DFT results

Nb$_{5}$Ge$_{2}$Sb (Fmmm, No. 69), As$_{Sb}$ defect, 1/4 substitution by rev-vdW-DF2 → electronic DOS in a window of about ±0.4 eV centered on the Fermi energy 0.580 states/eV per atom
BaAl$_{4}$ (I4/mmm, No. 139), Cd$_{Al}$ defect (5-fold site), -1.5% (001) epitaxial strain, dopant fraction 1/20 by DFT-PBEsol → electronic DOS in a window of about ±0.4 eV centered on the Fermi energy 0.284 states/eV per atom
LaPtPdIn (P-6m2), Au substituting for Pt, 1 in 8 by DFT (r2SCAN) → electronic DOS in a window of about ±0.4 eV centered on the Fermi energy 0.482 states/eV per atom
TaCo$_{2}$ (Fd-3m, No. 227), Sc$_{Ta}$ defect, 1/8 substitution by HSE12 (remark: doubtful: the cells may be in different spin or electronic states, so their differences needn't come from the stated change) → electronic DOS in a window of about ±0.4 eV centered on the Fermi energy 0.448 states/eV per atom, spin polarization near the Fermi level 1.02 %, total spin moment m$_{s}$ of the cell 36.03 μB, maximum site-projected spin moment 2.241 μB
Y$_{2}$Pd$_{5}$Si$_{2}$ (P4/mmm, No. 123) by DFT (LDA) → electronic DOS in a window of about ±0.4 eV centered on the Fermi energy 0.342 states/eV per atom
Ba$_{2}$CaAu (R3m, No. 160), Rb$_{Ba}$ defect (12-fold site), 25% Rb doping by HISS → electronic DOS in a window of about ±0.4 eV centered on the Fermi energy 0.814 states/eV per atom
Co$_{4}$Al$_{3}$Ge (Pmmm, No. 47) by DFT-PBEsol → electronic DOS in a window of about ±0.4 eV centered on the Fermi energy 0.531 states/eV per atom, spin polarization near the Fermi level 24.75 %, maximum site-projected spin moment 0.445 μB
Co$_{2}$AgS$_{4}$ (I4$_{1}$/amd, No. 141), Se$_{S}$ defect, 1/16 substitution by DFT (r2SCAN) → electronic DOS in a window of about ±0.4 eV centered on the Fermi energy 0.488 states/eV per atom